DFT results

## HfZrCu2Ga2 in P-6m2, -1% uniaxial strain along [0001]
GGA-PBEsol results
density of states within about 0.4 eV of the Fermi level: 0.665 states/eV per atom
energy relative to the unstrained cell: 0.337 meV/atom
uniaxial stress, positive in tension: -0.806 GPa

## C2H4Sb4 in No. 14, biaxially strained by +2% in the (010) plane
r²SCAN+D3(BJ) results
density of states within about 0.4 eV of the Fermi level: 0.145 states/eV per atom
energy relative to the unstrained cell: 2.439 meV/atom
mean in-plane stress, positive in tension: 1.068 GPa

## As2In6N3P in No. 156
GGA-PBEsol results
density of states within about 0.4 eV of the Fermi level: 0.132 states/eV per atom

## Fe2Ni7Pt3 in No. 12
r²SCAN+rVV10 results
density of states within about 0.4 eV of the Fermi level: 0.746 states/eV per atom
spin polarisation near the Fermi level: -59.40 %
largest spin moment on one atom: 3.312 μB